With r²SCAN, we obtain for orthorhombic Sr2CuGe2Si (Fmmm, orthorhombic) an incompressibility of 61 GPa. With r²SCAN, we obtain for tetragonal NiCuAl2 (P4/mmm, tetragonal) an incompressibility of 157 GPa.